compound  symmetry  system  method  D(E) averaged from about 0.2 eV below to about 0.2 eV above E$_{F}$ [states/eV per atom]  strain energy [meV atom⁻¹]  ⟨σ$_{∥}$⟩ (tension positive) [GPa]
Cu$_{2}$HgSnSe$_{3}$Te  Cm  -1.5% biaxial strain in the (010) plane  DFT (LDA)  0.086  3.069  -1.308